Crystal  Space group  Theory  Planar-surface α$_s$ [%]  −Re(ε)/Im(ε) at a wavelength of 800 nm  Reflectivity at 800 nm [%]  Daylight transmittance at a film thickness of 10 nm [%]
Mg$_4$Cd$_2$In$_2$Te  I4/mmm, no. 139  r2SCAN  17  1.42  86  20